Simulation summary

Crystal & Space group & Method & Remark & Result \\
\hline
AuGaSn & F-43m, no. 216 & DFT (r2SCAN) & - & elastic tensor component C11 96.5 GPa; elastic tensor component C12 70.6 GPa; elastic tensor component C44 14.5 GPa \\
HfN5Zr4 & I4/m, no. 87 & DFT (r2SCAN) & - & CIELAB lightness L* 97; color coordinate a* -2; CIE b* 8; C* value in CIELAB color space 8 \\
Zr2MnPd & P4/mmm & DFT (r2SCAN) & - & Fermi-level DOS projected onto Zr 4d orbitals (per eV per Zr atom) 0.71; Fermi-level DOS projected onto Mn 3d orbitals (per eV per Mn atom) 0.30; Fermi-level DOS projected onto Pd 4d orbitals (per eV per Pd atom) 0.18 \\
Ga11LaRh & C2/m, no. 12 & DFT (r2SCAN) & - & Vzz(La) 6.98 ×10²¹ V/m²; EFG asymmetry (La) 0.50; magnitude of the La quadrupole coupling constant 34.8 MHz; frequency of the uppermost La NQR line 7.26 MHz; Vzz(Rh) 1.34 ×10²¹ V/m²; EFG asymmetry (Rh) 0.26 \\
YCoRuGa2 & I-4m2 & DFT (r2SCAN) & - & Ga 4s orbital occupancy per atom 1.1; occupied Ga 4s band centre relative to EF -6.84 eV; Ga 4p orbital occupancy per atom 2.3; occupied Ga 4p band centre relative to EF -2.70 eV \\
La6PtSe3S2 & C2/m & r2SCAN+rVV10 & - & spectral width of the hyperbolic regime 0.00 eV; average imaginary part of the interband relative permittivity (800–2500 nm) 23 \\
Rh4Zn3Zr & P4/mmm, no. 123 & DFT (r2SCAN) & metallic, and in good metals electrons carry most of the heat & B/G 2.43; P-wave velocity VP 5.41 km s⁻¹; vt 2.79 km s⁻¹; Debye velocity 3.13 km s⁻¹; Debye temperature 384 K; κL,min 1.0 W/m·K \\
AuBi4Pd15 & P4/mmm, no. 123 & DFT (r2SCAN) & - & total DOS at the Fermi energy calculated with SOC 0.35 per eV per atom \\
Ta4CuP & P4/mcc & DFT (r2SCAN) & - & theoretical E_gap with SO coupling 0.00 eV \\
NiO6TeZr & P-31c, no. 163 & r2SCAN+U & - & mn* parallel to the (001) plane 0.55 m_0; electron mass parallel to the c-axis 0.95 m_0 \\
CuIrRhTi & Pmmm, no. 47 & DFT (r2SCAN) & - & elastic tensor component C11 308 GPa; elastic tensor component C12 195 GPa; elastic tensor component C13 214 GPa; elastic tensor component C22 346 GPa; elastic tensor component C23 170 GPa; elastic tensor component C33 347 GPa \\
BGeSe4 & I41/a, no. 88 & r2SCAN+rVV10 & - & unscreened plasma frequency 3.13 eV; Fermi-surface rms average of vF 4.69 ×10⁵ m/s; ρλ 24.6 ×10⁻¹⁶ Ω m²; lowest plasma frequency ωp 0.26 eV; ħω_p (max) 3.83 eV; ρ0λ along the best axis 16.5 ×10⁻¹⁶ Ω m² \\